Calculated properties

When monoclinic Cu2Ga5La5 (space group C2/m) is calculated with r²SCAN, the volume is 25.1 Å³ per atom. When triclinic AgBr3H (space group P-1) is calculated with r²SCAN+rVV10, the volume is 24.4 Å³ per atom.